Computed values

When rhombohedral Br6CdLi2Sn (#146) is calculated with r²SCAN+rVV10 shifted to the HSE06 gap, the RI (long-wavelength limit) is 2.09, the high-frequency dielectric constant is 4.39, the refractive index n (λ = 589 nm) is 2.19, the long-wavelength birefringence is 0.023, the birefringence at 589 nm is 0.023 and the constringence is 14.
When monoclinic AlMgO5P (#14) is calculated with r²SCAN shifted to the HSE06 gap, the RI (long-wavelength limit) is 1.54, the high-frequency dielectric constant is 2.36, the refractive index n (λ = 589 nm) is 1.55, the long-wavelength birefringence is 0.004, the birefringence at 589 nm is 0.004 and the constringence is 84.